Crystal & Functional & Remark & 0 K thermochemical limit for the reaction [eV] \\
\hline
ion-pair process e⁻ + InCl2(OCH2CF3)(g) → InCl2⁻(g) + OCH2CF3⁺(g, rearranged) + e⁻ & ωB97M-V//ωB97X-D3(BJ) & not checked against measurements & 7.62 \\
gas-phase ion-pair formation e⁻ + InMe2(OH) → InMe2⁺ + OH⁻ + e⁻ & PBE0-D3(BJ)//ωB97X-D3(BJ) & not checked against measurements & 8.06 \\
gas-phase ion-pair formation e⁻ + Si(nPr)Cl3 → SiCl3⁻ + nPr⁺ (rearranged) + e⁻ & ωB97M-V//ωB97X-D3(BJ) & not checked against measurements & 8.02 \\
gas-phase reaction e + CuBr → Cu⁺ + Br + 2e & ωB97M-V//ωB97X-D3(BJ) & not checked against measurements; includes a large, rough spin-orbit shift & 10.96 \\